r²SCAN+rVV10 predicts that CsK2Ag3P2 (R-3m) has a nearest neighbours (Ag–P) of 2.45 Å, a nearest neighbours (K–P) of 3.32 Å and a nearest neighbours (Cs–K) of 3.77 Å.
r²SCAN+U gives tetragonal CaMg30TiO32 (P4/mmm, #123) a nearest neighbours (Mg–O) of 2.01 Å, a nearest neighbours (Ti–O) of 2.14 Å and a nearest neighbours (Ca–O) of 2.22 Å.
r2SCAN meta-GGA gives rhombohedral Na3NiCr3S8 (R-3m, #166) a nearest neighbours (Ni–S) of 2.32 Å, a nearest neighbours (Cr–S) of 2.41 Å and a nearest neighbours (Na–S) of 2.81 Å.
r2SCAN meta-GGA gives orthorhombic YRhIn (Pnma, #62) a nearest neighbours (Rh–In) of 2.73 Å and a nearest neighbours (Y–Rh) of 2.96 Å.
r2SCAN meta-GGA predicts that rhombohedral Sc4Co2NiIr (R-3m, #166) has a nearest neighbours (Sc–Co) of 2.74 Å, a nearest neighbours (Sc–Ir) of 2.75 Å and a nearest neighbours (Sc–Ni) of 2.75 Å.
r2SCAN meta-GGA gives monoclinic LaMg11Ni (C2/m, #12) a nearest neighbours (Mg–Ni) of 2.76 Å, a nearest neighbours (Mg–Mg) of 2.83 Å and a nearest neighbours (La–Mg) of 3.54 Å.
r2SCAN meta-GGA gives rhombohedral Tl2U3NpO12 (R-3m, #166) a nearest neighbours (U–O) of 2.01 Å, a nearest neighbours (Np–O) of 2.23 Å and a nearest neighbours (Tl–O) of 2.97 Å.
r2SCAN meta-GGA predicts that monoclinic LaNi3AuGa (P2/m, #10) has a nearest neighbours (Ni–Ni) of 2.45 Å, a nearest neighbours (Ni–Ga) of 2.46 Å, a nearest neighbours (Ni–Au) of 2.66 Å and a nearest neighbours (La–Ni) of 2.90 Å.
r2SCAN meta-GGA gives triclinic LiBaHg2F8 (P-1, #2) a nearest neighbours (Li–F) of 1.83 Å, a nearest neighbours (Hg–F) of 2.10 Å and a nearest neighbours (Ba–F) of 2.58 Å.
r2SCAN meta-GGA predicts that cubic NaIn (Fd-3m, #227) has a nearest neighbours (Na–In) of 3.17 Å and a nearest neighbours (Na–Na) of 3.17 Å.
r2SCAN meta-GGA gives tetragonal Sr3In (P4/mmm, #123) a nearest neighbours (Sr–In) of 3.51 Å and a nearest neighbours (Sr–Sr) of 3.88 Å.
r2SCAN meta-GGA gives trigonal AcAuAsH (P3m1, #156) a nearest neighbours (Au–H) of 1.83 Å, a nearest neighbours (Ac–H) of 2.59 Å and a nearest neighbours (Au–As) of 2.63 Å.
r²SCAN+rVV10 predicts that tetragonal Ba8As5At (I-4, #82) has a nearest neighbours (Ba–As) of 3.23 Å and a nearest neighbours (Ba–At) of 3.57 Å.
r2SCAN meta-GGA gives BaNiSnGe2 (I4mm) a nearest neighbours (Ni–Ge) of 2.46 Å, a nearest neighbours (Ni–Sn) of 2.64 Å and a nearest neighbours (Ba–Ge) of 3.41 Å.
r2SCAN meta-GGA gives orthorhombic Ca6Ni2Bi (Immm, #71) a nearest neighbours (Ni–Ni) of 2.27 Å, a nearest neighbours (Ca–Ni) of 2.89 Å and a nearest neighbours (Ca–Bi) of 3.23 Å.
r2SCAN meta-GGA predicts that Sr2Pd3AlGe4 (P-4m2) has a nearest neighbours (Pd–Ge) of 2.54 Å, a nearest neighbours (Al–Ge) of 2.61 Å and a nearest neighbours (Sr–Ge) of 3.29 Å.